{"compound": "KGeP", "space_group": "R3m", "method": "PET-OMAD-S (machine-learned potential)", "B0 [GPa]": 36}
{"compound": "Au2 Ba1 In1 Zn1", "space_group": "I4̄m2, No. 119", "method": "MACE-MPA-0 (machine-learned potential)", "B0 [GPa]": 48}
{"compound": "La4NiGa3", "space_group": "Pmm2", "method": "PET-OMat-S (machine-learned potential)", "B0 [GPa]": 50}
{"compound": "Li5 Pt1", "space_group": "P4/mmm, No. 123", "method": "HSEsol", "B0 [GPa]": 23}
{"compound": "Hf1 Pt1 S3 Se1", "space_group": "Cm, No. 8", "method": "rVV10", "B0 [GPa]": 38}
{"compound": "C2 N3 Nb2 W3", "space_group": "P3m1, No. 156", "method": "PBEsol", "B0 [GPa]": 371}
{"compound": "Al2 Se1 Sn1", "space_group": "I4̄2d, No. 122", "method": "LDA", "B0 [GPa]": 54}
{"compound": "Al2 Ga1 Lu1 O6", "space_group": "R3m, No. 160", "method": "MACE-MPA-0 (machine-learned potential)", "B0 [GPa]": 194}
{"compound": "Al1 As2 Ga3 P1 Sb1", "space_group": "P1, No. 1", "method": "GFN1-xTB (tight binding)", "B0 [GPa]": 62}
{"compound": "C1 N2 Nb1 Zr2", "space_group": "Imm2, No. 44", "method": "PBEsol", "B0 [GPa]": 275}
{"compound": "I1 K2 O6 Y1", "space_group": "Fm3̄m, No. 225", "method": "MACE-MPA-0 (machine-learned potential)", "B0 [GPa]": 110}
{"compound": "Hf6 Pd4 Ti1 Zr1", "space_group": "I4mm, No. 107", "method": "PBEsol", "B0 [GPa]": 145}